Computed values

We ran rev-vdW-DF2//r2SCAN+rVV10 on the reaction Ni(CO)* + 2 Cl* → Ni vacancy + NiCl2(CO)(g) at a top Ni atom (originally bonded to 5 Cl) on NiCl2(10-14) (A = 1.44 nm² per surface cell) (remark: not checked against measurements; another spin state is close in energy) and found that its desorption energy of the volatile etch product is 2.67 eV. We ran RPBE//r2SCAN+rVV10 on the reaction Al(CH3)* + 2 F* → Al vacancy + AlF2(CH3)(g) at a top Al atom (originally bonded to 2 O and 2 F) on F-covered amorphous Al2O3 (7.2 F atoms/nm²) (A = 1.11 nm² per surface cell) (remark: not checked against measurements; one patch of a glass that a learned potential made; the surface is metastable, as it has a lower form) and found that its desorption energy of the volatile etch product is 1.55 eV.